Calculated properties

| compound | space group | case | functional | remark | result |
|---|---|---|---|---|---|
| oxidative addition of PH3 to Pt(CH3)2(cod) in the gas phase, giving PtH(CH3)2(PH2)(cod) | - | cod: 1,5-cyclooctadiene | transition-state theory with Eckart tunneling on PW6B95-D3(BJ)//ωB97X-D3(BJ) | the same calculation in ωB97M-V missed its lab check on rates; may be far slower at low pressure | common logarithm of the high-pressure limiting rate coefficient in cm³ molecule⁻¹ s⁻¹ at 100 °C -27.9; common logarithm of the high-pressure limiting rate coefficient in cm³ molecule⁻¹ s⁻¹ at 200 °C -25.0; common logarithm of the high-pressure limiting rate coefficient in cm³ molecule⁻¹ s⁻¹ at 300 °C -23.1; common logarithm of the high-pressure limiting rate coefficient in cm³ molecule⁻¹ s⁻¹ at 400 °C -21.8 |
| cleavage of the Si–Ge bond by aqueous NH2O⁻ in the SiH2(OH)-GeH3 cluster model of SiGe | - | 3 further explicit waters, etchant at 1 mol/L, associative path | ωB97M-V/SMD//B3LYP-D4 | this method missed its lab check; ωB97M-V's barriers for Ge and SiGe are far above those from measured etch rates | activation free energy at 25 °C (largest rise from the reactants or any earlier minimum) 30.6 kJ mol⁻¹; log10 of the per-bond transition state theory rate in s⁻¹ at 25 °C in 1 M etchant 7.4 |
| hexagonal La2O3 | - | F_O–Zr_La, charge -1, spin 1/2, on the O site with 6 La at a mean 2.73 Å, about C1 symmetry, nucleus: La with 7 O at 2.40 to 3.01 Å, 3.74 Å from the atom with the most spin | PBEsol on HSE06 geometries | the cell is far too small for this state; the isotropic part lacks core polarization | ¹³⁹La isotropic hyperfine coupling constant 18.2 MHz; anisotropic ¹³⁹La hyperfine coupling constant b (A∥ = a + 2b) 8.31 MHz |
| Si3N4 | - | N primary knock-on atom (PKA), β-Si3N4 structure, on a threefold axis, bonded to 3 Si, 182-atom cell at 0 K, kicked along [-0.96 1 -0.04 0.97], 15° from pointing at a bonded neighbour, on a line that passes 0.5 Å from the Si atom 1.7 Å ahead, one trajectory after a recoil of 42.8 eV | r²SCAN molecular dynamics | - | E_pot(t = 26.39 fs) − E_pot(perfect crystal) 24.81 eV; E_pot(t = 38.66 fs) − E_pot(perfect crystal) 29.97 eV; E_pot(t = 58.76 fs) − E_pot(perfect crystal) 33.39 eV; E_pot(t = 89.06 fs) − E_pot(perfect crystal) 29.12 eV; E_pot(t = 130.44 fs) − E_pot(perfect crystal) 23.50 eV; E_pot(t = 195.22 fs) − E_pot(perfect crystal) 23.33 eV |
| In-doped MgZnO2 (Pmc2₁), 6.25% In_Mg, 1.3×10²¹ cm⁻³ | - | ordered alloy, periodic array of neutral dopants, at the undoped r2SCAN lattice, no spin-orbit coupling | r²SCAN | not checked against measurements | rms electron–defect scattering matrix element of the dopant multiplied by supercell volume Ω, for q = 0.74 Å⁻¹ at 1.26 eV from the conduction band edge 190 eV Å³ |
| cubic gallium arsenide (GaAs) | F-43m | Al_Ga at the Ga core of the 90° Shockley partial dislocation, Burgers vector 1/6⟨112⟩, line along ⟨110⟩, glide plane (111), core structure: glide set, with the double-period reconstruction, one defect per 16.0 Å of line | r²SCAN | - | shortest bond length of Al at the dislocation core in the 0 charge state 2.47 angstrom; Löwdin atomic charge of Al at the dislocation core (defect charge state 0) 0.38 e; distance of the lowest-energy site from the dislocation core centre, charge state 0 2.8 angstrom; excess Voronoi volume of its most stable site in the clean dislocation core, for charge state 0 6.9 % |
| 2H-MoSe2 | - | Co_Mo | DD-RSH-CAM | less sure for a partly filled d or f shell; this method missed its lab check | (0/−) thermodynamic transition level above the valence band edge 0.39 eV; (0/−) thermodynamic transition level below the conduction band edge 1.00 eV; (−/2−) thermodynamic transition level above the valence band edge 0.87 eV; (−/2−) thermodynamic transition level below the conduction band edge 0.52 eV |
| pristine Cu(110) | - | surface Cu atom (bonded to 7 Cu, and to C of the adsorbate; 0.1 Å above the adsorbate-free surface's top heavy atom; Cu-Cu 2.46 to 2.54 Å, Cu-adsorbate C 2.08 Å) beside the adsorbed product of the step CoCp(CO)2 → Co(C5H5)(CO)* + CO*, coverage 0.93 per nm² | r²SCAN on r²SCAN+rVV10 geometries | the product may have lower forms | Cu Bader charge (ground state) 0.14 e; net Bader charge of the core-ionized copper atom, core-hole charge included 0.61 e |
| wurtzite AlN | - | Be_Al–V_N, charge +1, spin 1/2, about Cs symmetry, nucleus: Al with 3 N at 1.82 to 1.83 Å, 3.45 Å from the atom with the most spin | PBEsol on HSE06 geometries | the isotropic part lacks core polarization | isotropic hyperfine parameter a for ²⁷Al 18.4 MHz; b(²⁷Al) = (A_∥ − A_iso)/2 7.69 MHz |
| Nb4N3 | I4/mmm | Li migration by the interstitial mechanism | PBEsol on r²SCAN geometries | not checked against measurements | barrier to migration parallel to the (001) plane 1.94 eV; migration energy for three-dimensional diffusion 2.40 eV; solution energy at the highest saddle point, relative to bulk Li 5.16 eV |
| reaction Ru(cymene)(tmm)* → Ru(CH2C(CH)CH2)(cymene)* + H* on Ru(0001) precovered with 10.1 H per nm² | - | 1.59 nm² cell, cymene: p-cymene, tmm: trimethylenemethane | harmonic transition-state theory on rev-vdW-DF2 | this method missed its lab check on clean surfaces' barriers; the search may have missed a lower arrangement of the layer; may be too fast, as any rise to the separated fragments isn't counted | log10(k_f/s⁻¹) at 200 °C 11.0; log10(k_f/s⁻¹) at 300 °C 11.4; log10(k_f/s⁻¹) at 400 °C 11.7 |
| 3C-GaP | - | S_P–S_P, charge +1, spin 1/2, about C2v symmetry | PBEsol on HSE06 geometries | this charge is never the stable one | spin population summed over all Ga atoms 0.53 electrons; spin population summed over all P atoms 0.30 electrons; spin population summed over all S atoms 0.17 electrons |
| c-Si | - | Te_Si–C_i, net spin 1 μB at charge +1 and 0 μB at charge 0 | HISS + one-dimensional multiphonon theory with HSE06 coupling | other routes probably dominate; such values missed their lab check badly, and real capture can be far faster | direct non-radiative multiphonon capture cross-section for electrons at 300 K, defect initially in charge state +1 9e-19 cm² |
| InAlP2:Mg (P-4m2, 12.5% of In sites, [Mg] = 1.4×10²¹ cm⁻³) | - | ordered alloy, periodic array of neutral dopants, at the undoped r2SCAN lattice, no spin-orbit coupling | HSE06 on r²SCAN geometries | not checked against measurements | shift of the valence band maximum on doping, referenced to the host atomic cores 0.078 eV; spectral weight P_Km(k) of the valence band edge state 98 %; projection of the VBM state onto Mg 0.7 %; doping-induced conduction band edge shift (aligned at the host cores) 0.089 eV; fraction of spectral weight preserved at the conduction band edge 99 %; Mg contribution to the conduction band minimum 1.2 % |
| gas-phase ion-pair formation e⁻ + Ti(vinyl)(NMe2)3 → Ti(vinyl)(NMe2)2⁺ + NMe2⁻ + e⁻ | - | - | r²SCAN-D4//ωB97X-D3(BJ) | not checked against measurements | reaction threshold energy from thermochemistry at 0 K 8.54 eV |
| hafnon (HfSiO4) | - | substitutional vanadium impurity at the Hf site, net spin 1 μB at charge 0 and 2 μB at charge -1 | HISS | such values missed their lab check | emission FWHM at 0 K for hole capture in charge state -1 0.53 eV |